Simulation summary

Sr2Pb4Sb3As in Cm | AM05 (remark: doubtful: the gap is so narrow that the bands may be crossed or inverted) | calculated Eg: 0.11 eV
LuTe in P-6m2, on the lattice of ZrTe | AM05 | N(E) within ~0.2 eV of EF: 0.926 states/eV per atom | ⟨vF⟩: 3.960 10⁵ m/s
Rb3ClI2 in P-3m1 | MACE-MPA-0 (machine-learned potential) | shear modulus (VRH average): 5.57 GPa | Hill Young's modulus EH: 14.33 GPa | C11: 18.33 GPa | C12: 7.11 GPa | C13: 8.56 GPa | C33: 15.18 GPa
GaAlSSe2 in Cc | PBEsol+D3 | calculated Eg: 2.02 eV
CoAg5 in Cmmm | EAM (force field) (remark: not the ground state) | softest optical mode frequency at q = 0 (negative if unstable): 99.42 cm-1
ZrNbTiN3 in P6_322 | DFT (LDA) | formation energy from the elements: -1.61 eV atom⁻¹
YTeH in P63/mmc | DFT (PBEsol) | C13: 38.88 GPa | C33: 153.3 GPa | C44: 66.44 GPa | νH: 0.188 | longitudinal acoustic velocity (polycrystalline average): 4.916 km/s | aggregate shear-wave velocity VS: 3.049 km/s
In5P2As2Sb in Cm | BLYP | calculated Eg: 0.00 eV
Ba2MgO3 in P-3m1 | PBEsol+D3(BJ) (remark: doubtful: the cell is unstable against strain in DFT) | C44: 58.98 GPa | νH: 0.364
Lu2PdPtP2 in Cm | SOGGA (remark: doubtful: it includes the strain energy of another functional's geometry) | excess enthalpy over a mechanical mixture of P-6m2 LuPtP and P-6m2 LuPdP: -0.025 meV per atom
B5N4P in I-4m2 | GFN1-xTB (tight binding) (remark: without LO-TO splitting) | ω_max(Γ): 1088 cm-1
CuZn2Al in I-4m2 | TM | formation energy from the elements: -0.03 eV atom⁻¹
SrZnAl2O5 in C2 | optB88-vdW | calculated Eg: 2.69 eV
beta-SrBr2 in Fm-3m | BEEF-vdW | calculated direct band gap: 4.600 eV
Ga2PAs in P3m1, +1% biaxial strain in the (0001) plane | PBEsol on HSE06 bands+SOC | isotropically averaged electron mobility μe at room temperature: 1269 cm²/(V s) | average in-plane electron mobility at room temperature (strain plane): 1724 cm²/(V s) | electron mobility perpendicular to the strained plane at room temperature: 360.7 cm²/(V s) | p-type carrier mobility at room temperature (orientational average): 461.9 cm²/(V s) | μh (strain-plane average, 300 K): 593.1 cm²/(V s) | component of the hole mobility tensor normal to the strained plane at room temperature: 199.6 cm²/(V s) [lab value: GaP0.5As0.5 (alloy, F-43m): electron mobility 250 cm²/(V s) (single crystal, film, 1.5e+17 carriers per cm³, 300 K, epitaxial, n-type, Se, Te or Sn doped)]
Be2Al2Si2P5N in P1, -3.6% uniaxial strain along [100] | DFT (PBEsol) | E_strained − E_unstrained: 10.94 meV per atom | σ (uniaxial, tension positive): -6.122 GPa
Ir2CuNiAl4 in C222 | DFT (PBEsol) | formation energy from the elements: -0.69 eV atom⁻¹
V7Cr in I4/mmm | hybrid DFT (HSE06) | softest optical mode frequency at q = 0 (negative if unstable): 106.5 cm-1
SnTiPtSe6 in R3 | r²SCAN+D3(BJ) | D_calc: 6.483 g/cc | mean nearest-neighbour distance: 2.539 Å | lattice constant a: 6.400 Å | c-axis lattice parameter: 18.10 Å | average distance from Pt to its 6 nearest neighbors: 2.522 Å | average distance from Ti to its 6 nearest neighbors: 2.584 Å
Al3InP3As in Pmm2 | r²SCAN+D3(BJ)-ATM (remark: without LO-TO splitting) | ω_max(Γ): 444 cm-1
CdHgZn2Se4 in Amm2 | DFT (PBEsol) | bulk modulus K: 58 GPa
TiV2SnS8 in P2/m | r²SCAN+rVV10 | N(E) within ~0.4 eV of EF: 0.381 states/eV per atom | spin polarization ratio near the Fermi energy: 78.46 % | max. atomic spin moment ms: 1.251 μB
NaLaTe2 in R-3m | DFT (PBEsol) | V/N: 33.5 Å³ per atom
MgHg3S2Te2 in Pm, +0.8% biaxial strain in the (001) plane | DFT (PBEsol) | softest optical mode frequency at q = 0 (negative if unstable): 15.94 cm-1
PdTeO3 in P2_1/m | r²SCAN+rVV10 | shortest Te–X distance (X in the first shell): 1.890 Å | longest Te bond length in the first coordination shell: 1.961 Å
Cd2Ga2O5 in R3m, on the lattice of Cd2In2O5 | DFT (r2SCAN) | mean nearest-neighbour distance: 2.126 Å | mean radius of the first coordination shell around the gallium site: 2.143 Å
TaZr2 in I4/mmm | optB86b-vdW | V/N: 21.1 Å³ per atom
Y2ZrO5 in Cmcm | DFT (PBEsol) | calculated Eg: 2.00 eV
Bi2GeO5 in Cmc2_1, +0.75% biaxial strain in the (100) plane | DFT (PBEsol) | softest optical mode frequency at q = 0 (negative if unstable): 60.69 cm-1 | mean electronic dielectric constant ε∞: 5.410 | orientationally averaged refractive index in the long-wavelength limit: 2.326
RuIr3 in Fmmm | mBEEF | V/N: 13.5 Å³ per atom
HfAuPtZn in F-43m | DFT (PBEsol) | formation energy from the elements: -0.64 eV atom⁻¹
Ag2SrO2 in C2/c | OFR2 (remark: doubtful) | V/N: 16.4 Å³ per atom